Compound	Space group	Case	Method	Remark	Result
monoclinic NiPS3	C2/m	(001) plane strained biaxially by +3%, remaining dimensions unchanged	PET-OMat-S+D3(BJ) (machine-learned potential)	-	energy relative to the unstrained structure 16.03 meV atom⁻¹; mean in-plane stress σ∥ (positive = tensile) 4.666 GPa
orthorhombic CdCoO2	Pmmm	-	DFT-PBEsol	-	magnetization M 0.00 μB/atom
trigonal Sn3BrI5	P3m1	-	r²SCAN+rVV10	-	volume per atom 39.6 Å3/atom
Mg2VO4	Fd-3m	-	DFT (LDA)	-	min. optical phonon freq. at Γ (imag. as negative) 196.8 cm⁻¹
trigonal RuNi	P3m1	-	DFT-PBE	-	density of states within about 0.2 eV of the Fermi energy 1.364 states/eV per atom; Drude ħω_p (rms average over x, y and z) 5.450 eV; in-plane Drude plasma frequency 5.882 eV; Drude ħω_p (c-axis component) 4.462 eV; bulk resistivity × MFP, directional mean 6.085 10⁻¹⁶ Ω m²; in-plane ρλ product 5.356 10⁻¹⁶ Ω m²
tetragonal ordered Na0.5Li0.5H	P4/mmm	(001) plane strained biaxially by +2%, remaining dimensions unchanged	GW (G0W0 from PBE)	-	theoretical bandgap 5.69 eV
rhombohedral ordered K0.5Li0.5O4I	R-3m	-	DFT-PBEsol	-	volume per atom 16.0 Å3/atom
Ca4CCl4	I4/mmm	-	DFT-PBEsol	-	ΔEf -1.56 eV per atom
Cu2Mn2AsSb	P4mm	+2.4% uniaxial strain along [001]	DFT-PBE	not the ground state	density of states within about 0.2 eV of the Fermi energy 0.604 states/eV per atom; near-EF spin polarization -33.67 %; highest spin moment of any atom 3.429 Bohr magnetons
K6MnTe4	P63mc	spins ferromagnetic	DFT-PBEsol	-	ΔEf -0.87 eV per atom
orthorhombic Ga3PAsSb	Imm2	-0.5% biaxial strain parallel to (001)	DFT-PBEsol	-	theoretical bandgap 0.26 eV
rhombohedral Cs4BiNbCl12	R-3m	-	hybrid DFT (HSE06)	-	theoretical bandgap 1.35 eV